Calculated properties

r²SCAN on r²SCAN+rVV10 geometries gives a surface Hf atom (bonded to 6 O, and to N of the adsorbate; 1.5 Å below the adsorbate-free surface's top heavy atom; one of 2 alike) beside the adsorbed product of the step O-H* + W(NtBu)2(NMe2)2 → O-W(NtBu)2(NMe2)* + HNMe2 on HfO2(-111) (monoclinic, hydroxylated, 2.3 terminal OH nm⁻² + 2.3 bridging OH nm⁻²) (coverage 0.76 per nm²) (remark: the product may have lower forms) a Bader atomic charge q(Hf) in the electronic ground state of 2.65 e and a Bader charge on Hf in the core-hole state, including the charge of the hole of 2.77 e. r²SCAN+rVV10 predicts that Hf/GaSe monolayer with one upper-face Se monovacancy (one Hf atom, no substrate) (where it lands from below) has a Bader effective charge of Hf, positive for electron loss of 1.21 e, a Hirshfeld spin population of Hf, N↑ − N↓ of 1.57 Bohr magnetons, a total spin magnetic moment of 2 Bohr magnetons and a shortest hafnium–selenium distance of 2.50 angstrom.